DFT results

Q: What does r2SCAN meta-GGA give for Mo in dilute solid solution in Co₁₃Ga₃ [No. 38]?
A: The ΔH_sol(Mo) is 0.80 eV, the solution energy of Mo at the solubility limit is 0.92 eV and the V(cell with one Mo solute) − V(pristine cell) is 3.2 Å3.

Task: estimate the r2SCAN meta-GGA result for Mo in dilute solid solution in CoGe₂ (cobalt digermanide) [No. 64].
Answer: ΔH_sol(Mo) -0.09 eV, solution energy of Mo at the solubility limit 0.34 eV and V(cell with one Mo solute) − V(pristine cell) 0.6 Å3

Q: What does r2SCAN meta-GGA give for Mo in dilute solid solution in HfTi₅C₅ [No. 12]?
A: The ΔH_sol(Mo) is 0.54 eV, the solution energy of Mo at the solubility limit is 0.59 eV and the V(cell with one Mo solute) − V(pristine cell) is -0.8 Å3.